First-principles data

Compound, Symmetry, Functional, Calculated Eg [eV]
AsS2, "P21, no. 4", HSE06, 2.06